Simulation summary

Crystal & Space group & System & Theory & Remark & Result \\
\hline
Ga2 S1 Si1 & #122 & - & vdW-DF2 & - & C$_{33}$ 80.33 GPa; C$_{44}$ 36.92 GPa; ν (Hill average) 0.238; longitudinal wave velocity of the polycrystalline aggregate 5.055 km/s; speed of sound (shear waves, polycrystal) 2.964 km/s; Θ$_{D}$ (elastic) 339.0 K \\
Al1 Ga4 P1 Sb4 & #160 & Si-for-Ga substitution (SiGa) (site 3 of 4), 1 in 12 & r2SCAN meta-GGA & - & N(E) within ~0.4 eV of E$_{F}$ 0.179 states/eV per atom \\
In5 Pd1 Y3 & #157 & neutral interstitial In (In$_\text{i}$), 27-atom cell & r2SCAN meta-GGA & doubtful: a label or description may not fit the structure that was computed & N(E) within ~0.4 eV of E$_{F}$ 0.384 states/eV per atom \\
Cu3 Ru1 Y4 & #123 & (1 1 0) surface plane, 9.6 Å film & r2SCAN meta-GGA & - & surface energy 1.25 J/m² \\
Au1 Ba1 Bi1 Pt1 Sb1 & #11 & (0 1 0) surface plane, 7.2 Å film & HSE06 hybrid DFT & doubtful: it includes the strain energy of another functional's geometry & surface energy 0.63 J/m² \\
Ge2 La1 Ni1 & #63 & (0 0 1) surface plane, 4.2 Å film & r2SCAN+rVV10 & - & electron work function 3.81 eV \\
Au1 Si2 Sr1 Zn1 & #119 & (1 0 0) surface plane, 6.4 Å film & r2SCAN meta-GGA & - & ⟨d$_{NN}$⟩ 2.608 Å; slab thickness between the outermost nuclei 4.586 Å; shortest interatomic distance 2.397 Å \\
Cl1 Cu1 I1 O2 Sr2 & #107 & (1 0 0) surface plane, 5.9 Å film & BEEF-vdW & - & computed E$_{g}$ 0.00 eV \\
Cd1 Pb6 Te7 & #139 & In-for-Pb substitution (InPb) (site 2 of 3), 1 in 12 & r2SCAN meta-GGA & - & substitutional energy 0.46 eV \\
Br6 K2 V1 & #12 & (1 1 0) surface plane, 11.7 Å film & HISS & - & net magnetization 0.11 μ_B/atom \\
Ag1 Cl5 Na4 & #166 & - & TASK & - & electron effective mass 0.73 m_0 \\
Cd2 S4 Se1 Zn3 & #44 & - & MACE-MPA-0+D3(BJ) (machine-learned potential) & - & cell volume per atom 22.3 Å^3/atom \\
Cu2 Ga1 Hf2 In1 Pd2 & #115 & neutral N in an interstitial position (N$_\text{i}$), 32-atom cell, from the pure elements & HSE06 hybrid DFT & doubtful: it includes the strain energy of another functional's geometry & E$_{f}$ 0.24 eV \\
Al12 Nb3 Ta1 & #10 & neutral antisite Ta on the Al sublattice (TaAl) (site 3 of 6), 32-atom cell, from the pure elements & MACE-MPA-0 (machine-learned potential) & - & E$_{f}$ 1.51 eV \\
Au1 Co1 In1 & #156 & (11-20) surface plane, 4.4 Å film & vdW-DF-cx & - & net magnetization 0.51 μ_B/atom \\
Cd2 O7 P2 & #2 & neutral P vacancy (VP) (site 2 of 2), 44-atom cell & DFT (PBEsol) & doubtful: the cell isn't fully relaxed & net μ$_{spin}$ per cell 3 Bohr magnetons; largest on-site spin moment 0.832 Bohr magnetons \\
S1 Se1 W1 & #62 & neutral W vacancy (VW), 24-atom cell & rVV10 & - & computed HOMO-LUMO gap 0.062 eV \\
Ge8 S1 Se3 Te4 & - & 2D sheet & HSE06 hybrid DFT & - & computed E$_{g}$ 0.92 eV \\
Ti5ZnSb2 & I4/mcm & (101) surface, 4.6 Å film & DFT-LDA & - & N(E) within ~0.2 eV of E$_{F}$ 1.378 states/eV per atom \\
Se2 Te2 Ti1 Zr1 & #156 & - & TASK & - & N(E) within ~0.4 eV of E$_{F}$ 0.267 states/eV per atom \\
SrMgSe2 & R-3m & (10-10) surface, 9.5 Å film & HISS & doubtful: it includes the strain energy of another functional's geometry & surface energy 0.75 J/m² \\
LaRu2GeN & Cmcm & (100) surface, 5.9 Å film & r2SCAN+SOC & - & N(E) within ~0.2 eV of E$_{F}$ 0.650 states/eV per atom \\
Br1 F2 Na1 Sn1 & #11 & (0 1 0) surface plane, 8.1 Å film & DFT (PBEsol) & - & surface energy 0.21 J/m² \\
Ca1 Ni2 O5 & #59 & Cu-for-Ni substitution (CuNi), 1 in 8 & r2SCAN meta-GGA & - & a 3.631 Å; b-axis length 10.42 Å; c-axis lattice parameter 5.433 Å; mean dopant–neighbour distance over the 5 closest atoms 1.928 Å; relative change in mean atomic volume 0.543 % \\